a-SiO2 slab with 4.1 surface OH per nm², trimethylaluminium adsorbed, 1.45 nm² cell
functional: r2SCAN+rVV10
remark: one patch of a glass that a learned potential made; the slab has a lower form
shortest distance from the molecule's Al to the surface's O: 1.99 Å
net Bader charge of the adsorbed molecule: 0.03 e